{"formula": "Nb2ZrHfN4", "sg": "P-6m2", "case": "nitrogen-site boron (B(N)) (next to 3 Nb and 3 Zr), substitution level 1/16", "xc": "PET-MAD-S 1.6 (machine-learned potential)", "energy of substitution [eV]": 2.34}
{"formula": "Al6C3N2", "sg": "R-3m", "case": "aluminum-site iridium (Ir(Al)) (next to 1 N), substitution level 1/24", "xc": "vdW-DF-cx", "remark": "doubtful: it includes the strain energy of another functional's geometry", "energy of substitution [eV]": 3.94}
{"formula": "Pt2Ni3", "sg": "I4/mmm", "case": "Ga substituting for Pt, 1 in 10", "xc": "r2SCAN", "energy of substitution [eV]": -1.10}
{"formula": "MnPd9Ag2", "sg": "P4/mmm", "case": "Cu substituting for Pd (site 1 of 4), 1 in 18", "xc": "r2SCAN", "energy of substitution [eV]": 0.04}
{"formula": "Heusler GaCo2Fe", "case": "iron-site platinum (Pt(Fe)), substitution level 1/8", "xc": "r2SCAN", "remark": "doubtful: it includes the strain energy of another functional's geometry", "energy of substitution [eV]": 0.74}
{"formula": "GaInCuAgSe4", "sg": "I-4", "case": "indium-site zinc (Zn(In)), substitution level 1/4", "xc": "PET-OMAD-S (machine-learned potential)", "energy of substitution [eV]": 0.00}
{"formula": "Sb2Se2Te", "sg": "R-3m", "case": "Nb substituting for Sb, 1 in 14", "xc": "rVV10", "energy of substitution [eV]": -0.26}
{"formula": "AuMgBa", "sg": "P-6m2", "case": "barium-site potassium (K(Ba)), substitution level 1/8", "xc": "vdW-DF3-opt2", "remark": "doubtful: it includes the strain energy of another functional's geometry", "energy of substitution [eV]": 0.74}
{"formula": "D022 tantalum trialuminide", "case": "aluminum-site antimony (Sb(Al)) (site 1 of 2), substitution level 1/27", "xc": "r2SCAN+SOC", "energy of substitution [eV]": 2.48}
{"formula": "Sr2Zn4GaSn3", "sg": "P-4m2", "case": "Sb substituting for Sn (4-fold site), 1 in 12", "xc": "MACE-MPA-0 (machine-learned potential)", "energy of substitution [eV]": -0.02}
{"formula": "PZT 50/50 (Pb2ZrTiO6)", "sg": "R3m", "case": "lead-site indium (In(Pb)) (site 2 of 2), substitution level 1/8", "xc": "PBEsol", "energy of substitution [eV]": 1.23}
{"formula": "Ge7Si", "sg": "Pm", "case": "germanium-site phosphorus (P(Ge)) (site 7 of 7), substitution level 1/28", "xc": "PBEsol", "energy of substitution [eV]": 0.35}